With optB88-vdW//rev-vdW-DF2, we obtain for the decomposition of surface-bound NHN to surface-bound NH and nitrogen adatom on Rh(111) (remark: the same calculation in rev-vdW-DF2 missed its lab check) a reaction barrier measured from the adsorbed reactant of 1.05 eV. Calculations on the gas-phase reaction Al(CH3CH(CH2)CH3)2(dmap) → Al(CH3CH(CH2)CH3)(dmap) + CH3CH(CH2)CH3 (dmap: 1-dimethylamino-2-propoxide) with r²SCAN-D4//PBE0-D3(BJ) (remark: not checked against measurements) yield a heat of reaction, ΔH, at 298 K of 314.8 kJ mol⁻¹. Calculations on a Fe interstitial defect in wurtzite gallium nitride (P6_3mc) (charge +3, spin 5/2, about C3v symmetry, nucleus: N with 1 Fe at 1.94 Å and 4 Ga at 2.05 to 2.15 Å, 1.94 Å from the atom with the most spin, mean of 3 alike) with HSE06 hybrid DFT yield an isotropic part of the nitrogen-14 hyperfine tensor of 5.46 MHz, a nitrogen-14 anisotropic hyperfine parameter (A∥ − a)/2 of -0.26 MHz, a quadrupolar coupling constant CQ for nitrogen-14 of 0.24 MHz, an asymmetry of the EFG tensor of 0.12, a Voronoi spin population of the atom of 0.243 electrons and a l = 0 projected spin population in the atom's PAW sphere of 0.012 electrons. With r²SCAN + SOC + Boltzmann transport with a constant mean free path, we obtain for monoclinic Cu4Bi5S10 (C2/m) (crystal structure from r²SCAN, cell edges b, c, a in order of increasing length) (remark: the same calculation in r2SCAN missed its lab check; a component's sign depends on the scattering that is assumed; so anisotropic that a polycrystal's value can lie far from the mean) an ordinary ⟨RH⟩ (295 K, B → 0, orientation average) of 16.3 ×10⁻¹⁰ m³/C. With DFT-LDA, we obtain for HfO2 in the monoclinic P21/c phase, Sc substituting on 3.12% of cation sites and H on 1.56% of anion sites (stress-free, Hf31ScO63H SQS supercell, one configuration) (remark: not checked against measurements) a shortest axis of the pseudocubic unit cell of 5.050 Å, a middle pseudocubic lattice parameter of 5.135 Å and a longest pseudocubic lattice constant of 5.216 Å. Calculations on the cleavage of the Zr–O bond by HBr in water for the Zr(OH)3-OZr(OH)3 cluster model of ZrO2 (via initial addition of the incoming ligand to the metal, 1 M etchant as a preformed complex, 3 added explicit waters) with PBE0-D3(BJ)/SMD//B3LYP-D4 (remark: this method missed its lab check; the metal has fewer neighbors than in many solids, so may react far more easily than its film; the metal may hold too few waters; ωB97M-V's barriers on metals are below measured ones; forms with a further bridge, which can be much lower, were left out) yield an effective activation Gibbs energy at 25 °C (maximum rise above the lowest preceding minimum, reactants included) of 44.1 kJ mol⁻¹ and a log10(k_Eyring/s⁻¹) per bond at 25 °C with 1 mol/L pre-associated etchant of 5.1. With rev-vdW-DF2, we obtain for the elementary step CH2CH* → CH2C* + H* over the silicon-terminated (021) facet of C49-phase TiSi2 (axis convention a < c < b) a carbon-hydrogen distance in the activated complex (bond being broken) of 1.60 Å, a rigid-slab imaginary frequency at the first-order saddle point, given as a positive number of 973 cm^-1, a net Bader charge of the adsorbate at the transition state of -1.67 e and a ZPE difference between transition state and initial state of -0.18 eV. With RPBE-D3//r²SCAN+rVV10, we obtain for CHF3 adsorbed on β-Si3N4(0001) with 6.0 F and 6.0 NH per nm² (coverage 0.67 per nm², intact) (remark: not checked against measurements) an E_ads (negative for stable adsorption) of -0.20 eV. Calculations on missing O atom with S added, near the boundary of amorphous SiO2 on amorphous InGaZnO4 (model 2) (1.7 angstroms inside the SiO2 (amorphous) from interface 1) with HISS (remark: one site in one model; not checked against measurements) yield a S binding energy at fixed charge state q = 0 (free-atom reference, positive = bound) of 5.47 eV and an energy required to remove the S atom to a free atom, with the Fermi level at the CBM of amorphous InGaZnO4 of 5.47 eV. Calculations on the gas-phase dissociative ionization e⁻ + MeCHO → CH3CO⁺ + H + 2 e⁻ (parent molecule: acetaldehyde) with ωB97M-V//ωB97X-D3(BJ) yield a 0 K thermochemical limit for the reaction of 10.67 eV. With HSE06 on r²SCAN+rVV10 geometries, we obtain for monoclinic P21/c HfO2 with 6.25% cation-site Pb doping and 3.12% of O sites vacant for charge compensation (stress-free, Hf30Pb2O62 SQS supercell, one configuration) (remark: not checked against measurements) a highest occupied level relative to that of the polar Pca2_1 phase, aligned at the anions of -0.05 eV and an anion-aligned conduction band edge, with the polar Pca21 phase's conduction band edge as zero of 0.04 eV. Calculations on m-phase ZrO2 (P21/c) containing indium at 6.25% and niobium at 6.25% of all cations (stress-free, Zr28In2Nb2O64 SQS supercell, one configuration) with r²SCAN+rVV10 yield an average Z*_Born(In) of 3.72 e, an average Z*_Born(Zr) of 5.32 e, an average Z*_Born(Nb) of 6.31 e and an average Z*_Born(O) of -2.64 e. Calculations on acac adsorbed on Al/Co-terminated CoAl(110) (acac: acetylacetonate) with RPBE//rev-vdW-DF2 (remark: the same calculation in rev-vdW-DF2 missed its lab check) yield a formation energy relative to CH4(g), H2O(g) and H2(g) of 6.07 eV. With ωB97X-D3(BJ), we obtain for gaseous GaMe(OH)2⁺ (doublet, cation of: dihydroxo(methyl)gallium) a charge on the Ga atom from Hirshfeld population analysis (HPA) of 0.86 e, a methyl ligand Hirshfeld charge q(Me) of 0.34 e, a partial charge per OH ligand by Hirshfeld partitioning of -0.10 e, a Hirshfeld atomic spin population of gallium of 0.18, a sum of Hirshfeld atomic spin populations over the methyl ligand of 0.73 and a ρ_spin per OH ligand (Hirshfeld) of 0.05. With PBEsol ΔSCF on r²SCAN geometries, we obtain for a complex of a B-for-Ge substitution and an O interstitial defect in zinc blende SiGe (an ordered alloy, charge -1, atom: B with 1 O at 1.41 Å and 3 Si at 2.09 Å, part of the defect) (remark: such values missed their lab check, which had only other elements; one k-point can split like atoms by about 0.3 eV) a B 1s core-level shift with respect to B_Ge in the -1 charge state of 0.74 eV. Calculations on O at the coincidence interface of Rh(111) with Ti-terminated TiN(111) (one solute atom per 1.00 nm², matched at 16:13 surface cells, rotated by 13.9°, TiN strained by -0.4% and -0.4%) with r2SCAN meta-GGA (remark: not checked against measurements; an idealized interface, with no sites tried inside the TiN; the conductor would break within itself first) yield a free-surface segregation energy (interstitial, bulk Rh reference, solute on the TiN fracture face, negative = binding) of -6.62 eV. With r2SCAN meta-GGA, we obtain for an O atom (bonded to 2 In and 2 Zn at 1.98 to 2.17 Å) (the higher in coupling of 2 such) in amorphous multicomponent oxide with In, Ga and Zn cations in a mole ratio of 5:1:3 (non-defective cell, melt-quench realization 1) (remark: such values missed their lab check; a learned potential made the glass) a ¹⁷O quadrupole coupling constant (C_Q) of 2.10 MHz and an asymmetry ηQ of the quadrupole coupling tensor of 0.39. With r2SCAN meta-GGA, we obtain for the 12 O atoms (those within 4 Å of the defect) at an O vacancy (charge 0; the missing O was bonded to 2 In, 1 Ga and 1 Zn; nearest metals In at 1.4 Å, Ga at 1.7 Å, Zn at 2.5 Å, In at 2.5 Å and In at 3.7 Å) in amorphous multicomponent oxide with In, Ga and Zn cations in a mole ratio of 3:1:1 (remark: not checked against measurements; a learned potential made the glass) an initial-state contribution to the mean oxygen 1s binding-energy shift from the same atoms in the absence of the defect of 0.10 eV. With PBE0-D3(BJ)//ωB97X-D3(BJ), we obtain for the WH2 + O⁻ channel of DEA to gaseous W(O)H2 (remark: not checked against measurements) a 0 K thermochemical limit for the reaction of 6.00 eV. With r²SCAN+rVV10, we obtain for one H2 molecule in amorphous ZrO2 network (at the top of the barrier for crossing a ring of 4 Zr and 4 O at one periodic cell's bottleneck, centred 1.55 Å from the nearest atom of the undisturbed structure, closest gas–glass contact H–O 1.33 Å) (remark: a learned potential made the glass; for the intact gas, which may also react with the glass) a sum of the net Bader charges of the molecule's atoms of -0.02 e, a bond distance within the molecule of 0.829 Å, a maximum host-atom displacement of 0.68 Å and a deformation energy of the glass of 0.98 eV. Calculations on the reaction [Cu(H2O)4]⁺ + NO3⁻ ⇌ [Cu(NO3)(H2O)3] + H2O in water (ligand, in any protonation state: nitrate) with PBE0-D3(BJ)/SMD//B3LYP-D4 with no outer waters (remark: the same calculation in ωB97M-V/SMD missed its lab check; the method's mean absolute error on like measurements is 8.8 log units) yield a log10 of the complex formation constant at 25 °C of 1.0. With HSE06 on r²SCAN geometries, we obtain for a Zn atom (neighbours O at 1.84, 1.98 and 2.02 Å; nearest metal Ga at 2.76 Å; 1.71 Å from the defect) at an O vacancy (charge +1; the missing O was bonded to 1 Ga and 3 Zn; nearest metals Ga at 1.7 Å, Zn at 1.7 Å, Zn at 2.2 Å, Zn at 2.6 Å and Zn at 2.9 Å) in amorphous multicomponent oxide with In, Ga and Zn cations in a mole ratio of 1:1:4 (remark: not checked against measurements; a learned potential made the glass; the isotropic part lacks core polarization; this form is never the stable one in HSE06) a zinc-67 isotropic hyperfine constant of 13.1 MHz, a smallest-magnitude principal component of the zinc-67 hyperfine interaction of 2.1 MHz, an intermediate-magnitude principal value of the ⁶⁷Zn hyperfine tensor of 8.4 MHz and a ⁶⁷Zn hyperfine coupling Azz (largest-magnitude principal value) of 28.8 MHz. Calculations on the gas-phase dissociative electron attachment e⁻ + ZrMeCl → ZrMe + Cl⁻ with B2GP-PLYP-D3(BJ)//ωB97X-D3(BJ) (remark: not checked against measurements; a ground state's spin is unsure; spin-contaminated) yield a 0 K thermochemical limit for the reaction of 1.75 eV. With rev-vdW-DF2, we obtain for the reaction Ta(N(CH3)2)4(NH2)* → Ta(HN(CH3)2)(N(CH3)2)3(NH)* on N-terminated ε-TaN(10-11) a nitrogen-hydrogen distance in the activated complex (bond being broken) of 1.23 Å, a forming N-H bond distance at the TS of 1.40 Å, a rigid-slab imaginary frequency at the first-order saddle point, given as a positive number of 1123 cm^-1, a net Bader charge of the adsorbate at the transition state of -0.30 e and a ZPE difference between transition state and initial state of -0.14 eV. With rev-vdW-DF2, we obtain for CH3CH2CH2CH3* on Al-terminated Al3Ti(110) (remark: this method missed its lab check) an adsorption energy (negative values indicate binding) of -0.35 eV and an energy of formation from CH4(g) and H2(g) of 1.60 eV. With r²SCAN ΔSCF, we obtain for an O atom (neighbours Ga at 1.80 Å (which has 4 O), Ga at 1.83 Å (4 O), Ga at 2.34 Å (5 O); 2.99 Å from the defect) at an O vacancy (charge +2; the missing O was bonded to 1 Ga and 2 Zn; nearest metals Zn at 2.4 Å, Zn at 2.6 Å, Ga at 2.8 Å, Ga at 3.4 Å and Ga at 3.4 Å) in amorphous multicomponent oxide with In, Ga and Zn cations in a mole ratio of 1:3:2 (remark: not checked against measurements; a learned potential made the glass; without the cell's charged background, about 0.2 eV higher per unit of positive charge) an O 1s core-level shift (CLS) from the mean O binding energy in the pristine film of 0.00 eV. With ωB97M-V//ωB97X-D3(BJ), we obtain for gaseous NiS⁻ (doublet, anion of: nickel monosulfide) (remark: a ground state's spin is unsure) an electronic energy of the quartet relative to the doublet of 0.34 eV. With CCSD(T)//ωB97X-D3(BJ), we obtain for the gas-phase ion-pair formation e⁻ + FeI2(CO) → FeI(CO)⁺ + I⁻ + e⁻ (remark: not checked against measurements) a 0 K thermochemical limit for the reaction of 7.35 eV. Calculations on Zr2Sb (I4/mmm) (r2SCAN structure) with LAK + Boltzmann transport with a constant mean free path (remark: the same calculation in r2SCAN missed its lab check; so anisotropic that a polycrystal's value can lie far from the mean) yield an effective carrier density derived from the magnitude of the averaged Hall coefficient at 295 K of 2.11 ×10²² cm⁻³ and a Hall mobility μH at 295 K per nanometer of mean free path of 1.70 cm2/V·s. With one-shot HSE06 on r²SCAN+rVV10 orbitals and geometries, we obtain for an isolated slab of 6 cation layers cleaved from bulk brookite TiO2 parallel to (100) (top and bottom surfaces each with 3 H2O added per 28 Å², Miller indices of the 9.2 × 5.4 × 5.1 Å cell) (remark: this method missed its lab check; some molecules are loosely bound and turn easily; sensitive to the arrangement of H; the k-mesh can miss a band edge) an ionization energy from the bulk VBM averaged over both surfaces of 7.55 eV. With LAK on r²SCAN geometries, we obtain for an In atom (neighbours O at 2.10, 2.13, 2.15, 2.15 and 2.23 Å; nearest metal Ga at 3.18 Å; 3.82 Å from the defect) at an O vacancy holding one H (charge 0; as H on metal; the missing O was bonded to 3 In and 1 Ga; nearest metals Ga at 1.8 Å, In at 2.2 Å, In at 2.4 Å, In at 2.8 Å and Ga at 3.0 Å) in amorphous indium-gallium oxide (1:2 In:Ga) (remark: a learned potential made the glass; this form is never the stable one in HSE06) a site-projected s spin magnetisation (PAW sphere) of 0.003 electrons, a spin-up minus spin-down p occupancy of the atom's PAW sphere of 0.002 electrons and a nd↑ − nd↓ in the atom's PAW sphere of 0.001 electrons. With HSE06 hybrid DFT, we obtain for interstitial Cu in As2Se3 (C2/m) (with the pure elements as reservoirs) (remark: a lower state may be missing; not checked against measurements) a formation energy with the Fermi level at midgap of 0.19 eV, a lowest-formation-energy charge state at midgap of 1 e, an E_form at the VBM (q = +1) of -0.32 eV and an E_form at the VBM (q = -1) of 1.28 eV.